Formula  System  Theory  Remark  Result
GaN(10-10), with one NH2 on each top Ga and one H on each top N  band of the Ga-N stretch of NH2 bonded to Ga (mixed with the antisymmetric Ga-N stretch of NH bonded to three Ga; skeletal bend at NH bonded to three Ga; 6 modes per cell), 1.0 nm² cell  GGA-PBEsol  -  ω_harm (intensity-weighted mean) 596 cm⁻¹
amorphous SiO2 with 4.1 OH/nm²  band of the scissor of CH2 bonded to C and N (mixed with the antisymmetric deformation of CH3 bonded to N; the higher in wavenumber of 2 such; one mode per cell) at the reacting site before the step O-H* + O-Hf(NEtMe)3* → (O)2Hf(NEtMe)2* + HNEtMe (earlier: Hf(NEtMe)4 binds at O-H and loses NEtMe as HNEtMe), computational cell 1.5 nm² in area  r2SCAN+rVV10  such values missed their lab check in r2SCAN+rVV10; one small patch, and a learned potential made the glass  harmonic frequency 1510 cm⁻¹; harmonic band position after H → D exchange 1104 cm⁻¹
(110)-oriented silicon with hydrogen surface termination outside the reaction site  band of the Si-H stretch of SiH3 bonded to Si (2 modes per cell) at the reacting site after the step Si2H6(g) → Si2H5* + H* (at two bonded surface atoms (bare Si and bare Si)), computational cell 1.3 nm² in area  GGA-PBEsol  the product may have lower forms  ω_harm (intensity-weighted mean) 2135 cm⁻¹
gaseous SiClI⁺  doublet, cation of: chloroiodosilylene  ωB97X-D3(BJ)  -  harm. freq. (mode 1/3, ascending) 138 cm⁻¹; harm. freq. (mode 2/3, ascending) 391 cm⁻¹; harm. freq. (mode 3/3, ascending) 668 cm⁻¹